With ωB97X-D3(BJ), we obtain for the transition state of the gas-phase ligand exchange Mo((CH3)3CN)2Cl2 + Si2H6 → MoH((CH3)3CN)2Cl + SiH3SiH2Cl (via the spin-singlet route) a d(Mo–Cl) of the breaking bond of 2.53 Å, a MBO of the breaking Mo–Cl bond of 0.51, a d(Si–H) of the breaking bond of 1.68 Å, a MBO of the breaking Si–H bond of 0.44, a r_Mo–H (forming bond) of 1.78 Å and a Mayer bond order of the incipient Mo···H bond of 0.41.